When a single Ti adatom on Ru(0001) under 3% of biaxial compression is calculated with RPBE (remark: not checked against measurements), the activation energy for adatom hopping along the easiest direction is 0.333 eV. We ran PBEsol on a single Ru adatom on the Cu(111) surface alloy with 25 at.% Sb in the outermost layer (remark: not checked against measurements; the adatom is metastable, as it's lower once it enters or rearranges the surface; the added element's arrangement is assumed) and found that its activation energy for adatom hopping along the easiest direction is 0.397 eV. We ran HSE06//r2SCAN+rVV10 on a lone In adatom on F/Si(111) with every first-layer Si atom bearing one F (remark: the same calculation in r2SCAN+rVV10 missed its lab check on barriers; the program warned about an electronic state; an idealized termination) and found that its activation energy for adatom hopping along the easiest direction is 0.087 eV.